formula & symmetry & system & theory & remark & ΔE$_f$ [eV] \\
\hline
tetragonal Ni$_3$Cu & #139 & v$_\text{Ni}$[0] (site 2 of 3), 32-atom supercell, Ni-rich conditions & PBEsol & - & 1.54 \\
CoAgAl2 & Fm-3m & neutral Al-on-Ag antisite, 32-atom cell, from the pure elements & PBEsol & - & -0.01 \\
trigonal Zr$_3$IrRhAuZn$_3$ & #143 & Rh$_\text{Zr}$[0], 27-atom cell, μ$_i$ = μ$_i$(pure element) & HSE06 & doubtful: it includes the strain energy of another functional's geometry & 1.63 \\
alpha-cristobalite germanium dioxide & #92 & v$_\text{Ge}$[0], 24-atom supercell, O-rich conditions & PBEsol & - & 6.48 \\
In7GaTe3Se5 & P3m1 & neutral Se vacancy (site 3 of 5), 48-atom cell, from the pure elements & LDA & doubtful: it includes the strain energy of another functional's geometry & 2.59 \\
tetragonal ZrIrGa$_5$ & #123 & Ir$_\text{Ga}$[0] (11-fold site), 28-atom cell, μ$_i$ = μ$_i$(pure element) & PBEsol & - & 0.07 \\
monoclinic Ag$_3$Al$_5$ & #10 & v$_\text{Al}$[0] (next to 4 Ag and 8 Al), 32-atom supercell, Ag-rich conditions & r2SCAN+rVV10 & - & 0.74 \\
SnGe2C & P-6m2 & neutral C vacancy, 32-atom cell, from the pure elements & r2SCAN+D3(BJ) & doubtful: it includes the strain energy of another functional's geometry & -0.53 \\
monoclinic Sc$_4$BiAs$_2$ & #11 & v$_\text{Sc}$[0] (3-fold site), 28-atom cell, μ$_i$ = μ$_i$(pure element) & PBEsol & - & 2.49 \\
hexagonal Sc$_3$Zr$_3$MnSb$_2$ & #189 & Mn$_\text{Zr}$[0], 27-atom cell, μ$_i$ = μ$_i$(pure element) & PBEsol & doubtful: it relaxed to a cell whose proportions differ from the given one's by over 8% & 1.11 \\
monoclinic Rh$_3$NiB$_2$ & #12 & v$_\text{Ni}$[0], 36-atom cell, μ$_i$ = μ$_i$(pure element) & HSE06 & doubtful: it includes the strain energy of another functional's geometry & 0.84 \\
rhombohedral silver aluminum selenide (AgAlSe$_2$) & #166 & Se$_\text{Al}$[0], 28-atom cell, μ$_i$ = μ$_i$(pure element) & AM05 & - & 3.53 \\
tetragonal SrMgPd$_5$P$_2$ & #123 & Mg$_\text{Sr}$[0], 36-atom cell, μ$_i$ = μ$_i$(pure element) & HSE06 & doubtful: it includes the strain energy of another functional's geometry & 1.30 \\
YCuIn5 & P4/mmm & neutral In-on-Y antisite, 28-atom cell, from the pure elements & PET-MAD-S 1.6 (machine-learned potential) & - & 2.44 \\
tetragonal Nb$_3$Ru & #123 & Ru$_\text{Nb}$[0] (next to 4 Nb and 4 Ru), 32-atom supercell, Ru-rich conditions & r2SCAN & - & 0.50 \\
PtCs$_2$Cl$_2$Br$_2$ & Pmm2, No. 25 & neutral Pt antisite on the Br site (Pt$_{\mathrm{Br}}$), 28-atom supercell, elemental reference states & HSE06 & - & 4.75 \\
tetragonal CaB$_2$H$_8$ & #84 & v$_\text{H}$[0] (site 3 of 3), 44-atom cell, μ$_i$ = μ$_i$(pure element) & r2SCAN & doubtful: it includes the strain energy of another functional's geometry & 1.88 \\
trigonal Ga$_6$N$_2$P$_3$As & #156 & P$_\text{N}$[0] (site 1 of 2), 36-atom cell, μ$_i$ = μ$_i$(pure element) & SevenNet-l3i5 (machine-learned potential) & - & -0.67 \\
tetragonal ScRhCuSi$_2$ & #119 & Cu$_\text{Rh}$[0], 25-atom cell, μ$_i$ = μ$_i$(pure element) & r2SCAN & - & 1.12 \\
monoclinic Mo$_9$NiSi$_6$ & #5 & Si$_\text{Mo}$[0] (15-fold site), 32-atom cell, μ$_i$ = μ$_i$(pure element) & r2SCAN & - & 1.74 \\
orthorhombic Ga$_8$As$_3$Sb$_5$ & #38 & Ga$_\text{As}$[0] (site 2 of 2), 32-atom cell, μ$_i$ = μ$_i$(pure element) & LDA & doubtful: it includes the strain energy of another functional's geometry & 1.35 \\
monoclinic Cu$_2$GeSTe$_2$ & #8 & Cu$_\text{Ge}$[0], 30-atom cell, μ$_i$ = μ$_i$(pure element) & BEEF-vdW & doubtful: it includes the strain energy of another functional's geometry & 0.06 \\
monoclinic Ti$_4$Nb$_3$ & #11 & v$_\text{Ti}$[0] (site 1 of 4), 28-atom supercell, Nb-rich conditions & PBEsol & - & 1.92 \\
monoclinic CsH$_4$AlO$_2$F$_4$ & #15 & Al$_\text{i}$[0], 24-atom cell, μ$_i$ = μ$_i$(pure element) & MS1 & doubtful: it includes the strain energy of another functional's geometry & 1.61 \\
tetragonal HfZr$_{12}$Al$_3$ & #123 & Hf$_\text{Al}$[0] (site 1 of 2), 32-atom cell, μ$_i$ = μ$_i$(pure element) & r2SCAN+D3(BJ)-ATM & - & 1.91 \\
tetragonal SrCa$_6$Mg$_2$ & #123 & v$_\text{Sr}$[0], 36-atom cell, μ$_i$ = μ$_i$(pure element) & BEEF-vdW & doubtful: it includes the strain energy of another functional's geometry & 2.02 \\
tetragonal MoFeRhNi & #119 & Mo$_\text{Ni}$[0], 36-atom cell, μ$_i$ = μ$_i$(pure element) & PBEsol & - & 1.09 \\
LaPt4Zn6 & P-6m2 & neutral Zn vacancy (12-fold site), 33-atom cell, from the pure elements & r2SCAN & doubtful & 1.61 \\
trigonal NaGeP & #156 & Ge$_\text{P}$[0], 72-atom cell, μ$_i$ = μ$_i$(pure element) & HSE06 & doubtful: it includes the strain energy of another functional's geometry & 1.31 \\
triclinic AgTl$_2$AsSe$_4$ & #1 & As$_\text{Tl}$[0] (next to 1 Ag, 1 As, 6 Se and 2 Tl), 32-atom cell, μ$_i$ = μ$_i$(pure element) & PBEsol & - & 1.28 \\
ordered In$_{0.25}$Ga$_{0.25}$Al$_{0.5}$Sb & #38 & Ga$_{\mathrm{Al}}^{0}$ (site 2 of 2), 32-atom supercell, elemental reference states & r2SCAN & - & 0.10 \\
tetragonal Ti$_8$AlC$_4$ & #87 & v$_\text{C}$[0], 26-atom cell, μ$_i$ = μ$_i$(pure element) & r2SCAN & - & 2.93 \\